DFT results

crystal & symmetry & theory & magnetic moment [μB per atom] \\
\hline
NaAsP2S6 & P1 & r2SCAN & 0.00 \\
GeSb3Se6 & R3 & vdW-DF3-opt2 & 0.00 \\
ReRuOs & Cmcm & r2SCAN & 0.00 \\
TaOBr2 & C2/m & vdW-DF-cx & 0.00 \\
LiScPt & Cmcm & BEEF-vdW & 0.00 \\
Ag3Sn4SiP6 & I-42m & r2SCAN & 0.00 \\
CuAsTeSe & Pnma & r²SCAN+rVV10 & 0.00 \\
Ni3In2Ga & P-6m2 & r2SCAN & 0.00 \\
Ba4InSnSb2O12 & R-3m & PBEsol & 0.00 \\
Tc3N & P63/mmc & r2SCAN & 0.00 \\
SrMg2Si2O7 & Cmcm & r2SCAN & 0.00 \\
La2CuAlO6 & R-3 & r²SCAN+U & 0.00 \\